Calculated properties

formula; space group; case; functional; remark; result
Th2SbN2; I4/mmm; -2% biaxial strain in the (001) plane; CHGNet 0.3.0 (machine-learned potential); -; "energy relative to the unstrained cell 7.475 meV/atom; mean in-plane stress, positive in tension -2.559 GPa"
trigonal ordered Mg0.5Cd0.25Zn0.25O; P3m1, trigonal; +1.2% biaxial strain in the (11-20) plane; LDA; -; "energy relative to the unstrained cell 1.735 meV/atom; mean in-plane stress, positive in tension 1.882 GPa"
HfZrS2Se2; Pm; +2.4% uniaxial strain along [010]; LDA; -; "energy relative to the unstrained cell 5.069 meV/atom; uniaxial stress, positive in tension 3.022 GPa"
hexagonal Mn3Fe3Sn2; P-6m2, hexagonal; +0.5% biaxial strain in the (0001) plane; SevenNet-l3i5 (machine-learned potential); -; "energy relative to the unstrained cell 0.566 meV/atom; mean in-plane stress, positive in tension 1.296 GPa"
Y3ScCu4; Im-3m; -0.5% biaxial strain in the (111) plane; SevenNet-0 (machine-learned potential); -; "energy relative to the unstrained cell 0.325 meV/atom; mean in-plane stress, positive in tension -0.518 GPa"
W3MoSe4Te4; Pmm2; +3% biaxial strain in the (010) plane; PBE+D3(BJ); doubtful; energy relative to the unstrained cell 21.34 meV/atom
cubic antiperovskite Ca3SnO; -; +1.2% shear strain between [001] and [110]; WC; -; "energy relative to the unstrained cell 0.537 meV/atom; shear stress 0.659 GPa"
monoclinic In2GeSiO7; Cm, monoclinic; +3% shear strain between [100] and [010]; PBEsol; -; "energy relative to the unstrained cell 1.733 meV/atom; shear stress 1.500 GPa"
monoclinic HfZr2Nb2N5; Cm, monoclinic; +1.5% uniaxial strain along [010]; PBEsol; doubtful; energy relative to the unstrained cell 2.972 meV/atom
In2AlAs2Sb; Imm2; +1.2% uniaxial strain along [001]; LDA; -; "energy relative to the unstrained cell 0.565 meV/atom; uniaxial stress, positive in tension 0.623 GPa"
shandite-type Ni3Pb2Se2; R-3m, rhombohedral; -1.5% biaxial strain in the (10-10) plane; MACE-MPA-0 (machine-learned potential); -; "energy relative to the unstrained cell 2.029 meV/atom; mean in-plane stress, positive in tension -1.140 GPa"
tetragonal KFe2As2; I4/mmm, tetragonal; -1.5% uniaxial strain along [110]; MACE-MPA-0 (machine-learned potential); -; "energy relative to the unstrained cell 1.336 meV/atom; uniaxial stress, positive in tension -1.440 GPa"
MnFe; P4/mmm; -4.5% biaxial strain in the (100) plane; MEAM (force field); -; "energy relative to the unstrained cell 37.66 meV/atom; mean in-plane stress, positive in tension -11.54 GPa"
K2PbSnO3; C2; -1% biaxial strain in the (001) plane; SevenNet-l3i5 (machine-learned potential); -; "energy relative to the unstrained cell 0.511 meV/atom; mean in-plane stress, positive in tension -0.372 GPa"
trigonal ordered Hg0.5Zn0.5Te; P3m1, trigonal; +1.5% biaxial strain in the (0001) plane, other dimensions held; LDA; -; "energy relative to the unstrained cell 4.841 meV/atom; mean in-plane stress, positive in tension 1.617 GPa"
hexagonal TiSiC2; P63mc, hexagonal; -1.6% uniaxial strain along [0001]; PBEsol; -; "energy relative to the unstrained cell 1.697 meV/atom; uniaxial stress, positive in tension -2.549 GPa"
ZrTa4C5; R-3m; +3% biaxial strain in the (0001) plane, other dimensions held; PET-OMAD-S (machine-learned potential); -; "energy relative to the unstrained cell 38.64 meV/atom; mean in-plane stress, positive in tension 17.36 GPa"
rhombohedral Ba3Au2; R-3, rhombohedral; -2% biaxial strain in the (0001) plane; CHGNet 0.3.0 (machine-learned potential); -; "energy relative to the unstrained cell 2.672 meV/atom; mean in-plane stress, positive in tension -0.565 GPa"
orthorhombic ordered CdSe0.6Te0.4; Imm2, orthorhombic; +2.25% shear strain between [100] and [001]; PBE; -; "energy relative to the unstrained cell 1.036 meV/atom; shear stress 0.455 GPa"
monoclinic ordered Ga0.5Al1.5O3; Pm, monoclinic; +2.4% biaxial strain in the (001) plane, other dimensions held; PBEsol; -; "energy relative to the unstrained cell 18.10 meV/atom; mean in-plane stress, positive in tension 12.52 GPa"
gallium(II) selenide; -; isolated sheet, -3% uniaxial strain in its plane, at right angles to a shortest lattice vector; PBE; -; "energy relative to the unstrained cell 6.073 meV/atom; uniaxial stress, positive in tension -2.081 N/m"
tetragonal ScCu2; I4/mmm, tetragonal; +1.6% biaxial strain in the (001) plane, other dimensions held; PET-MAD-S 1.6 (machine-learned potential); -; "energy relative to the unstrained cell 4.791 meV/atom; mean in-plane stress, positive in tension 3.109 GPa"
tetragonal Ga2AlP3; I-4m2, tetragonal; +1.5% biaxial strain in the (001) plane; PBE; -; "energy relative to the unstrained cell 3.698 meV/atom; mean in-plane stress, positive in tension 1.869 GPa"
tetragonal ordered In0.25Ga0.25Al0.5N; P-42m, tetragonal; +0.5% biaxial strain in the (001) plane; PET-OMAD-S (machine-learned potential); -; "energy relative to the unstrained cell 0.401 meV/atom; mean in-plane stress, positive in tension 1.060 GPa"